DFT results

crystal; symmetry; case; theory; result
AgAl₄CoNi₂; P4/mmm, #123; -; PBEsol; "DOS near EF (about ±0.4 eV) 0.468 states/eV per atom; spin polarization P close to the Fermi level -7.00 %; maximum local spin moment 0.384 Bohr magnetons"
AlGaNi₂Rh₂Ti₂; P-4m2, #115; -; HSE06; DOS near EF (about ±0.4 eV) 0.606 states/eV per atom
Hf₂RuSi₂; C2/m, #12; Co on the Ru site (CoRu), 1 of 6 replaced; AM05; DOS near EF (about ±0.4 eV) 0.510 states/eV per atom
Al₆Cu₅Ni; Cmmm, #65; neutral vacancy on the Al sublattice (VAl) (next to 6 Al, 6 Cu and 2 Ni), 36-atom supercell; r2SCAN; DOS near EF (about ±0.4 eV) 0.219 states/eV per atom